Computed values

At the r2SCAN+rVV10 level, the ligand transfer F* + AlCl(CH3)2 → Cl* + AlF(CH3)2, which hands Cl to a top Y atom (originally bonded to 8 F) on (010) surface of YF3 (1.66 nm² supercell) shows a r(Cl-Y) at the TS, bond formed of 2.94 angstrom, a r(Al-F) at the TS, bond formed of 1.71 angstrom, an interatomic Al-Cl distance in the activated complex (bond cleaved by the reaction) of 3.00 angstrom, a F-Y interatomic distance at the saddle point, shorter of two bonds the reaction breaks of 2.22 angstrom, a F-Y distance at the transition state, a bond that the reaction breaks, longer of two of 4.53 angstrom and a lower limit of the imaginary vibrational frequency at the transition state of 118 cm^-1.